Calculated properties

compound & symmetry & system & functional & density of states within about 0.4 eV of the Fermi level [states/eV per atom] \\
\hline
Al₁₂NiRu & Amm2, orthorhombic & neutral ruthenium on the aluminum site (Ru_Al) (next to 10 Al and 1 Ru), 42 atoms per supercell & v2-sregTM & 0.369 \\